First-principles data

interstitial hydrogen close to the interface of SiO2 with the (1-100) face of 4H-SiC, depth of 5.6 Å in amorphous SiO2 from interface 2, 1 O neighbor(s) in charge state +1, 1 Si neighbor(s) in charge state -1
functional: TASK
remark: one site in one model; a metastable level in HSE06; the H stays a proton, with its electrons on the stack's own atoms; the same calculation in HSE06 missed its lab check
+1/0 CTL referenced to the 4H-SiC VBM: 2.14 eV
0/-1 CTL referenced to the 4H-SiC VBM: 1.28 eV